low-density a-InGaZnO4 (ρ = 4.75 g/cm³), Zn atom (bonded to 4 O; 2.76 Å from the defect) at interstitial H (charge +1; as a hydroxyl; nearest metals Zn at 2.4 Å, In at 2.5 Å, Zn at 2.8 Å, Zn at 2.9 Å and Ga at 3.2 Å); HSE06 on r2SCAN geometries (remark: such values missed their lab check; a learned potential made the glass; includes a lasting rearrangement of the glass); ⁶⁷Zn quadrupolar coupling constant C_Q: 24.0 MHz